Computed values

α-cristobalite SiO₂(101) with 4.9 Q³ silanols/nm², F atom (bonded to Si of the surface) of reacted F2 (split into F (on Si) and FHO (with OH from the slab, with no bond to the surface)), adsorbate coverage of 0.61 per nm² by r2SCAN+rVV10 (remark: other products may be lower) -> F(adsorbate)-Si(surface) bond distance 1.57 angstrom, Δz above the uppermost heavy atom of the adsorbate-free surface 0.0 angstrom
silicon (100) surface in the 2×1 reconstruction with one hydrogen atom bonded to each dimer atom, F atom (bonded to Si of the surface) of reacted hexafluorobutadiene (split into C4F5 (on Si) and F (on Si)), adsorbate coverage of 0.85 per nm² by r2SCAN+rVV10 (remark: other products may be lower) -> F(adsorbate)-Si(surface) bond distance 1.61 angstrom, Δz above the uppermost heavy atom of the adsorbate-free surface 1.4 angstrom
clean a-InGaZnO₄ slab, F atom (bonded to Si) of intact adsorbed SiF4, adsorbate coverage of 0.86 per nm² by r2SCAN+rVV10 (remark: one small patch, and a learned potential made the glass) -> internuclear distance of the fluorine-silicon bond 1.60 angstrom, Δz above the uppermost heavy atom of the adsorbate-free surface 1.6 angstrom
bare CoSi2(111), ending in a Si-Co-Si trilayer, F atom (bonded to Si of the surface; one of 3 alike) of reacted NF3 (split into N (on Co and Si) and 3 × F (on Si)), coverage 0.91 per nm² by r2SCAN+rVV10 (remark: other products may be lower) -> F(adsorbate)-Si(surface) bond distance 1.60 angstrom, Δz above the uppermost heavy atom of the adsorbate-free surface 1.5 angstrom
clean NiSi(010) (Pnma setting, b the shortest axis), F atom (bonded to Si of the surface) of reacted CH2F2 (split into CH2F (on Si) and F (on Si)), adsorbate coverage of 0.89 per nm² by r2SCAN+rVV10 (remark: the thin slab distorts; the surface is metastable, as it has a lower form; other products may be lower) -> F(adsorbate)-Si(surface) bond distance 1.61 angstrom, Δz above the uppermost heavy atom of the adsorbate-free surface 1.6 angstrom
HfSiO4 (I41/amd), F on O's site next to a vacancy of O, charge +1, C1 symmetry by DFT-r2SCAN -> length of the defect's F-Si bond 1.792 angstrom, total spin magnetic moment 0 μ_B